{"compound": "scission of surface-bound CH2NH into surface-bound CH2 and NH on the Co/Si termination of CoSi2(110)", "method": "optB88-vdW//rev-vdW-DF2", "remark": "the same calculation in rev-vdW-DF2 missed its lab check", "activation barrier from the adsorbed reactant [eV]": 0.98, "energy of the transition state relative to the gas-phase reactant [eV]": -1.03}
{"compound": "ferroelectric Pca2_1 HfO2(001) film sandwiched between Mo(110) electrodes under short-circuit conditions", "system": "8 cation planes thick, bcc Mo strained to fit the film, abrupt single-domain model, polarization counted from cubic fluorite, with 1/2 O removed and 1/2 N added for each outermost cation at its top interface, polarized away from the top interface, at the interface that the polarization points away from", "method": "r2SCAN+rVV10", "remark": "not checked against measurements", "distance from the film's outermost cations to the electrode's first plane [Å]": 2.79, "buckling of the electrode's first plane [Å]": 0.32, "Bader charge of the nearer half of the electrode [e/nm²]": 3.84, "mean Bader charge of the film's outermost N [e]": -1.42, "mean Bader charge of the film's outermost O [e]": -1.23, "greatest height of the film's N beyond its outermost cations [Å]": 1.55}